DFT results

Compound, Case, Theory, Remark, Result
"methylated amorphous SiO2 (a model of SiOCH), with 2.8 Si-CH3 and 1.4 OH per nm²", "reaction O-H* + Ni(dmap)2 → O-Ni(dmap)* + Hdmap (Ni(dmap)2 = bis(1-dimethylamino-2-propoxo)nickel) at a full inhibitor layer of (dimethylamino)trimethylsilane (bound by SiMe3(NMe2) + H* → SiC3H9* + C2H7N; 0.7 per nm²), 1.45 nm² cell, gas at 10 Pa", transition-state theory on ωB97M-V//r2SCAN+rVV10, not checked against measurements; an unconfirmed saddle; one patch of a glass that a learned potential made; the slab may have a lower form; with estimated vibrations, "log10 of the net rate per site in s⁻¹ at 150 °C, ignoring competing reactions -1.4; log10 of the net rate per site in s⁻¹ at 250 °C, ignoring competing reactions 0.0; log10 of the net rate per site in s⁻¹ at 350 °C, ignoring competing reactions 0.9"
bare TiN(100), "reaction LaCp3 → C15H14La* + H* (by C-H scission, on the surface's metal atoms; LaCp3 = tris(cyclopentadienyl)lanthanum) at a full inhibitor layer of butanethiol (bound by BuSH → C4H9S* + ½ H2; 5.6 per nm²), less one molecule per cell,, 1.78 nm² cell, gas at 10 Pa", transition-state theory on optB88-vdW//r2SCAN+rVV10, "not checked against measurements; from a constrained structure, not a true saddle; the final products' energy is unknown; the inhibitors move aside, over an unknown barrier; the reference layer relaxed to a lower form; with estimated vibrations", "log10 of the net rate per site in s⁻¹ at 150 °C, ignoring competing reactions -29.2; log10 of the net rate per site in s⁻¹ at 250 °C, ignoring competing reactions -23.7; log10 of the net rate per site in s⁻¹ at 350 °C, ignoring competing reactions -20.1"
pristine Ru(0001), "reaction RuO4 → RuO4* (between the inhibitors) at a full inhibitor layer of 1-hexyne (bound by BuCCH → C6H9* + ½ H2; 6.3 per nm²), less one molecule per cell,, 1.57 nm² surface unit cell, gas-phase pressure of 10 Pa", transition-state theory on rev-vdW-DF2//r2SCAN+rVV10, "not checked against measurements; from a constrained structure, not a true saddle; the adsorbed precursor is ionized, so this holds only at about one per cell; the top may be a constrained point on the way into the layer; with estimated vibrations", "log10 of the net rate per site in s⁻¹ at 150 °C, ignoring competing reactions 3.4; log10 of the net rate per site in s⁻¹ at 250 °C, ignoring competing reactions 2.3; log10 of the net rate per site in s⁻¹ at 350 °C, ignoring competing reactions -0.1"
a-HfO2 with a surface OH coverage of 6.7 per nm², "reaction O-H* + Hf(NMe2)4 → O-Hf(NMe2)3* + HNMe2 (Hf(NMe2)4 = tetrakis(dimethylamido)hafnium) at a full inhibitor layer of dichlorodimethylsilane (bound by SiMe2Cl2 + H* → SiC2H6Cl* + HCl; 3.3 per nm²), 1.19 nm² supercell", rev-vdW-DF2//r2SCAN+rVV10, not checked against measurements; one patch of a glass that a learned potential made, "transition-state energy referenced to the reactants at infinite separation 1.66 eV; activation barrier from the adsorbed state 2.23 eV; ETS(inhibited) − ETS(uninhibited), each at its best site 3.33 eV"
pristine W(110), "reaction [C5H7O2]* + Hf(MeCp)2Me2 → Me* + [C5H7O2]Hf(MeCp)2Me* (Hf(MeCp)2Me2 = dimethylbis(methylcyclopentadienyl)hafnium) at a full inhibitor layer of acetylacetone (enol) (bound by Hacac → C5H7O2* + ½ H2; 2.7 per nm²), 1.48 nm² supercell", optB88-vdW//r2SCAN+rVV10, not checked against measurements, "final-state energy with products adsorbed, relative to reactants at infinite separation 0.21 eV"
hydroxylated (0001) surface of wurtzite ZnO with 5.6 bridging OH groups per nm², "reaction O-[C3H9Si]* + Hf(NMe2)4 → O-Hf(NMe2)3* + [C3H9Si]NMe2 (Hf(NMe2)4 = tetrakis(dimethylamido)hafnium) at a full inhibitor layer of (dimethylamino)trimethylsilane (bound by SiMe3(NMe2) + H* → SiC3H9* + C2H7N; 2.8 per nm²), 1.44 nm² supercell", r2SCAN+rVV10, "not checked against measurements; a higher saddle may lie on the way; from a constrained structure, not a true saddle; the polar slab has an unscreened field", transition-state energy referenced to the reactants at infinite separation 2.36 eV; activation barrier from the adsorbed state 2.92 eV
"clean c-TaN(100), distorted", "reaction HfCl4 → HfCl3* + Cl* at a full inhibitor layer of bis(dimethylamino)dimethylsilane (bound by SiMe2(NMe2)2 → SiC4H12N* + C2H6N*; 1.3 per nm²), 1.54 nm² surface unit cell, gas-phase pressure of 10 Pa", transition-state theory on rev-vdW-DF2//r2SCAN+rVV10, not checked against measurements; its electronic state is in doubt; the ideal slab's distortion is peculiar to this cell; with estimated vibrations, log10(k/s⁻¹) from the adsorbed state at 250 °C 5.2
amorphous MoO3 with 4.1 OH per nm² (a model of molybdenum's native oxide), "reaction [C5H4N]H* + Ru(EtCp)2 → [C5H4N]Ru(EtCp)* + EtCpH (Ru(EtCp)2 = bis(ethylcyclopentadienyl)ruthenium) at a full inhibitor layer of pyridine (bound by pyridine → C5H4N* + H*; 2.0 per nm²), 1.46 nm² cell, gas at 10 Pa", transition-state theory on r2SCAN+rVV10, "not checked against measurements; a structure isn't fully relaxed; from a constrained structure, not a true saddle; its electronic state is in doubt; one patch of a glass that a learned potential made; with estimated vibrations", "log₁₀ of the Arrhenius prefactor for the surface reaction starting from the adsorbed state, in s⁻¹, at 250 °C 14.1; log10(k/s⁻¹) from the adsorbed state at 250 °C -15.2"
amorphous Al2O3 (7.2 OH per nm²) that has undergone O-H* + MoO2Br2 → O-MoO2Br* + HBr, "H2 adsorbed, 1.11 nm² surface unit cell, gas-phase pressure of 10 Pa", transition-state theory on r2SCAN+rVV10, not checked against measurements; one patch of a glass that a learned potential made; the slab has a lower form, "log₁₀ of the equilibrium fractional surface coverage of the undissociated molecule at 250 °C, reactions excluded -7.7"
"disordered RuO2 layer on Ru(0001), with 3.8 OH per nm² (a model of ruthenium's native oxide)", "reaction C5H7O2* + H2O → Hacac + OH* at a full inhibitor layer of acetylacetone (enol) (bound by Hacac + OH* → C5H7O2* + H2O; 2.5 per nm²), 1.57 nm² cell", RPBE//r2SCAN+rVV10, r2SCAN+rVV10 missed its lab check on layers' densities and losses; its electronic state is in doubt; one patch of a glass that a learned potential made, "ΔE, separated reactants → separated products -0.52 eV; reaction energy including product desorption, relative to the separated reactants, with the surface annealed -0.75 eV"
pristine Cu(110), "reaction MoO2Cl2 → MoO2Cl* + Cl*, 1.08 nm² supercell", optB88-vdW//r2SCAN+rVV10, not checked against measurements; a structure isn't fully relaxed, "ΔE_rxn (separated reactants → adsorbed products, surface annealed) -2.19 eV"
pristine Mo(110), "AlCl3 adsorbed on a full inhibitor layer of (dimethylamino)trimethylsilane (bound by SiMe3(NMe2) → SiC5H14N* + ½ H2; 2.0 per nm²), 1.54 nm² supercell", r2SCAN+rVV10, "not checked against measurements; the inhibitors move aside, over an unknown barrier", energy change on adsorption of the intact molecule (negative if bound) -2.28 eV
hydroxylated monoclinic ZrO2(-111) with 4.5 bridging OH nm⁻², "tricarbonyl(trimethylenemethane)ruthenium adsorbed on a full inhibitor layer of ethanol (bound by EtOH + OH* → C2H5O* + H2O; 4.5 per nm²), 1.33 nm² supercell", ωB97M-V//r2SCAN+rVV10, not checked against measurements, energy change on adsorption of the intact molecule (negative if bound) -0.61 eV
Cu2O(100) slab with 5.6 bridge-bonded OH per nm² (native Cu oxide model), "tetrakis(dimethylamido)hafnium adsorbed on a full inhibitor layer of acetic acid (bound by AcOH + OH* → C2H3O2* + H2O; 5.6 per nm²), less one molecule per cell,, 1.43 nm² supercell", r2SCAN+rVV10, -, "shortest N–H distance between the molecule and the surface (N in the molecule, H in the surface) 1.53 Å; shortest distance from the molecule's Hf to an inhibitor's O 2.27 Å; z(Hf, precursor) − z(top heavy atom, undisturbed layer) 0.8 Å; Bader net charge of the adsorbate 0.10 e"
pristine Pt(111), "reaction Hf(NMe2)4 → Hf(NMe2)3* + NMe2* (Hf(NMe2)4 = tetrakis(dimethylamido)hafnium) at a full inhibitor layer of butylphosphonic acid (bound by BuPO3H2 → PC4H10O3* + ½ H2; 4.8 per nm²), 1.67 nm² surface unit cell, gas-phase pressure of 10 Pa", transition-state theory on optB88-vdW//r2SCAN+rVV10, "not checked against measurements; a surface atom is drawn up, over an unknown barrier; from a constrained structure, not a true saddle; the inhibitors move aside, over an unknown barrier; with estimated vibrations", log10(k/s⁻¹) from the adsorbed state at 250 °C -23.3
clean (001) surface of C54-TiSi2, "reaction [C2H5O]* + Hf(NMe2)4 → NMe2* + [C2H5O]Hf(NMe2)3 (Hf(NMe2)4 = tetrakis(dimethylamido)hafnium) at a full inhibitor layer of ethanol (bound by EtOH → C2H5O* + H*; 5.1 per nm²), less one molecule per cell,, 1.57 nm² surface unit cell, gas-phase pressure of 10 Pa", transition-state theory on optB88-vdW//r2SCAN+rVV10, "not checked against measurements; a lower path may exist; from a constrained structure, not a true saddle; the slab has a lower form; with estimated vibrations", log10(k/s⁻¹) from the adsorbed state at 250 °C -7.6
NH2- and H-passivated Si(100)-(2×1) with one of each on every dimer and the NH2 groups lined up on a single side of the row, "MoO2Cl2 adsorbed on a full inhibitor layer of butanethiol (bound by BuSH + NH2* → C4H9S* + NH3; 3.4 per nm²), 1.18 nm² supercell", r2SCAN+rVV10, -, "shortest distance from the molecule's Mo to an inhibitor's H 3.16 Å; z(Mo, precursor) − z(top heavy atom, undisturbed layer) 1.3 Å"
pristine Co(0001), "reaction [C2H3O2]* + CoCp2 → C5H5* + [C2H3O2]Co(C5H5)* (CoCp2 = bis(cyclopentadienyl)cobalt) at a full inhibitor layer of acetic acid (bound by AcOH → C2H3O2* + ½ H2; 6.8 per nm²), less one molecule per cell,, 1.47 nm² supercell", r2SCAN+rVV10, not checked against measurements; an unconfirmed saddle, transition-state energy referenced to the reactants at infinite separation 0.56 eV
"OH/H-terminated Si0.5Ge0.5(100) (Si-OH and Ge-H on every dimer, alternating from side to side along the row)", "reaction Ru(tmm)(CO)3 → Ru(tmm)(CO)2* + CO (Ru(tmm)(CO)3 = tricarbonyl(trimethylenemethane)ruthenium) at a full inhibitor layer of (dimethylamino)trimethylsilane (bound by SiMe3(NMe2) + H* → SiC3H9* + C2H7N; 3.3 per nm²), 1.22 nm² supercell", rev-vdW-DF2//r2SCAN+rVV10, "not checked against measurements; from a constrained structure, not a true saddle; one random arrangement of the alloy", "transition-state energy referenced to the reactants at infinite separation 5.91 eV; activation barrier from the adsorbed state 6.32 eV; ETS(inhibited) − ETS(uninhibited), each at its best site 4.82 eV"
"wurtzite-structure (B4) CoO(0001) with 5.7 bridging OH per nm², standing in for the native oxide of cobalt", "reaction Ru(tmm)(CO)3 → Ru(tmm)(CO)2* + CO (Ru(tmm)(CO)3 = tricarbonyl(trimethylenemethane)ruthenium) at a full inhibitor layer of 3-hexyne (bound by hexyne + H* → C6H11*; 2.8 per nm²), 1.40 nm² supercell", r2SCAN+rVV10, "not checked against measurements; from a constrained structure, not a true saddle", "transition-state energy referenced to the reactants at infinite separation 3.92 eV; activation barrier from the adsorbed state 4.32 eV; ETS(inhibited) − ETS(uninhibited), each at its best site 3.23 eV"
bare Mo(110) versus α-cristobalite SiO2(101) with 4.9 OCH3 per nm², "initial uptake of MoCl5 with no inhibitor, precursor at 10 Pa", transition-state theory on optB88-vdW//r2SCAN+rVV10 (no better than guessing on published processes), "r2SCAN+rVV10 missed its lab check on sticking probabilities; first steps on ideal surfaces, not a film's selectivity; the limits are for a further step that takes 1 s or no time; this approach missed its lab check on selectivity; uptake on Mo(110) may be too high; uptake on methoxylated cristobalite may be too low", lower limit of log10 of the uptake rate on Mo(110) over that on methoxylated cristobalite (250 °C) 10.6; lower limit of log10 of the uptake rate on Mo(110) over that on methoxylated cristobalite (400 °C) 9.6; lower limit of log10 of the uptake rate on Mo(110) over that on methoxylated cristobalite (550 °C) 8.9; upper limit of log10 of the uptake rate on Mo(110) over that on methoxylated cristobalite (250 °C) 29.3; upper limit of log10 of the uptake rate on Mo(110) over that on methoxylated cristobalite (400 °C) 27.0; upper limit of log10 of the uptake rate on Mo(110) over that on methoxylated cristobalite (550 °C) 25.6
hydroxylated hexagonal La2O3(0001) (10.0 OH/nm²), "reaction Ru(tmm)(CO)3 → RuC7H6O3* (in which the surface's O-H bond parts; Ru(tmm)(CO)3 = tricarbonyl(trimethylenemethane)ruthenium) at a full inhibitor layer of butanethiol (bound by BuSH + OH* → C4H9S* + H2O; 5.8 per nm²), less one molecule per cell,, 1.20 nm² supercell", rev-vdW-DF2//r2SCAN+rVV10, "not checked against measurements; other bonds change too; the slab has a lower form; the surface has many forms, and lower ones may exist", "final-state energy with products adsorbed, relative to reactants at infinite separation 1.70 eV"
"NiSi(010) (bare, space group Pnma, shortest axis b)", "bis(ethylcyclopentadienyl)ruthenium adsorbed on a full inhibitor layer of aniline (bound by aniline → C6H6N* + H*; 2.7 per nm²), 1.13 nm² supercell", transition-state theory on r2SCAN+rVV10, not checked against measurements; the slab has a lower form; with estimated vibrations, activation energy of non-dissociative desorption at 250 °C (Arrhenius) 0.87 eV; log10 of the pre-exponential factor for molecular desorption in s⁻¹ at 250 °C 18.2; log10 of the rate coefficient for molecular desorption in s⁻¹ at 150 °C 7.9; log10 of the rate coefficient for molecular desorption in s⁻¹ at 250 °C 9.9; log10 of the rate coefficient for molecular desorption in s⁻¹ at 350 °C 11.2
(0001) surface of β-Si3N4 bearing 6.0 chlorine atoms and 6.0 NH groups per square nanometer, "tricarbonyl(trimethylenemethane)ruthenium adsorbed, 1.50 nm² surface unit cell, gas-phase pressure of 10 Pa", transition-state theory on rev-vdW-DF2//r2SCAN+rVV10, not checked against measurements, "log₁₀ of the equilibrium fractional surface coverage of the undissociated molecule at 250 °C, reactions excluded -10.6"